Simulation summary

Crystal & Symmetry & Case & Functional & Remark & Result \\
\hline
D019 Ti3Sn & P63/mmc & Au substituting for Sn, 1 in 6 & PET-OMAD-S (machine-learned potential) & - & energy of substitution 0.5 eV \\
Zr$_{3}$NbCu$_{2}$ & P4/mmm & Sc at the Nb position (Sc$_{\mathrm{Nb}}$), on 1 of 4 sublattice sites & hybrid DFT (HSE06) & - & D(E) averaged from about 0.4 eV below to about 0.4 eV above E$_{F}$ 0.873 states/eV per atom \\
ordered ZnS$_{0.5}$Te$_{0.5}$ & Cm & - & hybrid DFT (HSE06) & - & lattice constant a 7.090 angstrom; lattice parameter b 4.093 angstrom; lattice parameter c 20.27 angstrom \\
MnRhAsO & P4/nmm & - & BEEF-vdW & - & D(E) averaged from about 0.4 eV below to about 0.4 eV above E$_{F}$ 0.297 states/eV per atom; largest on-site spin moment 4.039 μB \\
ordered Hf$_{0.6}$Zr$_{0.4}$S$_{0.2}$Se$_{1.8}$ & P3m1 & neutral Hf-on-Zr antisite defect (Hf$_{\mathrm{Zr}}$) (site 2 of 2), calculated in a cell of 45 atoms & r²SCAN+D3(BJ) & - & average outward displacement of the defect's nearest neighbors -0.019 angstrom; largest displacement of a host atom 0.020 angstrom \\
CaNi3CuB & P6/mmm & Au_{Cu} defect, 1-in-6 replacement & r²SCAN+rVV10 & - & D(E) averaged from about 0.4 eV below to about 0.4 eV above E$_{F}$ 0.357 states/eV per atom \\
Rh5Ni4 & I4/mmm & (101) surface, 13.2 Å film & DFT-PBEsol & - & D(E) averaged from about 0.2 eV below to about 0.2 eV above E$_{F}$ 1.819 states/eV per atom; spin polarisation of the electronic states near the Fermi level -3.94 %; largest on-site spin moment 0.514 μB \\
SiO$_{2}$ & P1 & Sb at the Si position (Sb$_{\mathrm{Si}}$) (site 1 of 4), on 1 of 16 sublattice sites & DFT (LDA) & - & total magnetization of the cell 1 μB; largest on-site spin moment 0.347 μB \\
Ca4Zn3Cu3Al2 & Pm & - & HSEsol & - & calculated band gap 0.0 eV \\
Nb$_{2}$CSe$_{2}$ & - & P at the C position (P$_{\mathrm{C}}$) in a sheet, on 1 of 9 sublattice sites & SG4 & doubtful: it includes the strain energy of another functional's geometry & energy of substitution 0.4 eV \\
Mo$_{5}$Ag$_{2}$ & I4/mmm & In at the Ag position (In$_{\mathrm{Ag}}$), on 1 of 10 sublattice sites & MACE-MPA-0 (machine-learned potential) & - & energy of substitution -0.7 eV \\
tetragonal perovskite PbTiO$_{3}$ & - & Se at the Ti position (Se$_{\mathrm{Ti}}$), on 1 of 8 sublattice sites & DFT-PBEsol & - & calculated largest eigenvalue gap in the neighborhood of the Fermi level 2.027 eV; calculated ε(lowest unoccupied) − ε(highest occupied) 2.027 eV \\
ordered GeS$_{0.375}$Te$_{0.625}$ & Pm & - & vdW-DF-cx & - & calculated ε(lowest unoccupied) − ε(highest occupied) 0.000 eV \\
Zr$_{2}$Pd$_{9}$Ag & P4/mmm & Ni at the Pd position (Ni$_{\mathrm{Pd}}$) (site 3 of 4), on 1 of 18 sublattice sites & DFT (r2SCAN) & - & D(E) averaged from about 0.4 eV below to about 0.4 eV above E$_{F}$ 0.587 states/eV per atom \\
(0001)-oriented Ta$_{2}$NbCo$_{9}$ surface & R-3m & 12.3 Å thin film & HSEsol & doubtful & WF 5.1 eV \\
Sc3AsTe2 & C2/c & (010) surface, 12.0 Å film & hybrid DFT (HSE06) & - & WF 3.3 eV \\
(001)-oriented GeSi$_{2}$ surface & Pmna & H-capped slab of thickness 11.0 Å & LAK & - & calculated minimum vertical band gap 1.420 eV \\
fluorite-type PtAl$_{2}$ & - & As at the Pt position (As$_{\mathrm{Pt}}$), on 1 of 16 sublattice sites & r²SCAN+SOC & - & D(E) averaged from about 0.4 eV below to about 0.4 eV above E$_{F}$ 0.350 states/eV per atom \\
ordered CaSn$_{0.5}$Ge$_{0.5}$Te$_{2}$ & P2/m & Pb at the Sn position (Pb$_{\mathrm{Sn}}$), on 1 of 4 sublattice sites & r²SCAN+rVV10 & - & energy of substitution -0.5 eV \\
ZnBi$_{2}$O$_{6}$ & P-31m & neutral Zn-on-Bi antisite defect (Zn$_{\mathrm{Bi}}$), 27-atom supercell, referenced to the pure elements & DFT-PBEsol & - & ΔE$_{f}$ 3.2 eV \\
La$_{3}$Ni$_{2}$Si$_{3}$ & Cmcm & - & DFT (LDA) & - & D(E) averaged from about 0.4 eV below to about 0.4 eV above E$_{F}$ 0.741 states/eV per atom \\
Mo4C3 & R3m & (11-20) surface, 6.0 Å film & r²SCAN+SOC & doubtful: it includes the strain energy of another functional's geometry & surface energy 2.6 J/m2 \\
(001)-oriented Ag$_{4}$Cu$_{3}$ surface & I4/mmm & 12.6 Å thin film & DFT-PBEsol & - & calculated band gap 0.0 eV \\
Cu$_{4}$Zn$_{3}$ & R-3 & Ga at the Zn position (Ga$_{\mathrm{Zn}}$), on 1 of 12 sublattice sites & BEEF-vdW & - & D(E) averaged from about 0.4 eV below to about 0.4 eV above E$_{F}$ 0.259 states/eV per atom \\
ScBiSb$_{2}$Te$_{6}$ & Cm & - & HSE06+D3(BJ) & - & calculated largest eigenvalue gap in the neighborhood of the Fermi level 0.846 eV; calculated ε(lowest unoccupied) − ε(highest occupied) 0.846 eV \\
(100)-oriented Au$_{4}$Ag$_{7}$Sb surface & C2/m & 13.0 Å thin film & DFT (r2SCAN) & - & WF 4.4 eV \\
Pt2Pd8Bi & C2/m & (100) surface, 20.7 Å film & optPBE-vdW & doubtful: it includes the strain energy of another functional's geometry & surface energy 1.9 J/m2 \\
(100)-oriented Mg$_{2}$Pd$_{2}$In$_{3}$ surface & C2/m & 9.1 Å thin film & SCAN+rVV10 & - & D(E) averaged from about 0.2 eV below to about 0.2 eV above E$_{F}$ 0.364 states/eV per atom \\
Li$_{8}$PtO$_{6}$ & R-3 & Mn at the Li position (Mn$_{\mathrm{Li}}$) (12-fold site), x_Mn = 12.5% & hybrid DFT (HSE06) & - & lattice parameter c 15.75 angstrom; mean dopant–neighbour distance over the 12 closest atoms 2.485 angstrom; lattice volume change on a per-atom basis 12.34 % \\
(10-10)-oriented YNi$_{4}$Ga$_{2}$Al surface & R-3m & 3.5 Å thin film & DFT-PBEsol & - & average nearest-neighbor distance 2.347 angstrom; geometric slab thickness excluding atomic radii 3.625 angstrom; smallest interatomic separation 2.232 angstrom \\
(110)-oriented V$_{2}$MoCr surface & Fm-3m & 8.4 Å thin film & hybrid DFT (HSE06) & - & WF 4.7 eV \\
(110)-oriented B2 ScIr surface & Pm-3m & 13.5 Å thin film & hybrid DFT (HSE06) & - & WF 4.2 eV \\